DFT results

compound & symmetry & theory & elastic stiffness constant C$_{44}$ [GPa] \\
\hline
ordered LiCd$_{0.5}$Zn$_{0.5}$F$_{3}$ & R3 & SevenNet-l3i5 (machine-learned potential) & 25.16 \\